Simulation summary

Q: What does PBEsol on HSE06 geometries give for N on O's site in monoclinic ZrO2 (P21/c) (charge 0, spin 1/2, on the O site with 3 Zr at a mean 2.09 Å, about C1 symmetry, nucleus: Zr with 6 O at 2.05 to 2.27 Å and 1 N at 2.12 Å, 2.12 Å from the atom with the most spin) (remark: this charge is never the stable one; the isotropic part lacks core polarization)?
A: The anisotropic component (A∥ − A$_{iso}$)/2 of the ⁹¹Zr hyperfine tensor is -0.73 MHz.